Computed values

r2SCAN gives 3C-SiC (space group F-43m) with 1.56% of the C atoms replaced by Tl (7.6×10²⁰ cm⁻³) (periodic array of neutral dopants, at the undoped r2SCAN lattice, no spin-orbit coupling) (remark: not checked against measurements; its carriers are neither clearly free nor bound) a calculated band-centre energy of the second-lowest minority-spin gap-state band, referenced to the VBM of 1.78 eV, a calculated bottom of the second-lowest minority-spin impurity band in the forbidden gap, referenced to the valence band top of 1.64 eV, a calculated E_top − E_VBM of the second-lowest minority-spin impurity band in the gap of 1.95 eV, a filled fraction of the second-lowest in-gap impurity band (minority spin) of 63 %, a Tl weight of the second-lowest minority-spin in-gap impurity band of 30 % and a weight of the second-lowest minority-spin in-gap impurity band on the atoms neighboring Tl of 24 %.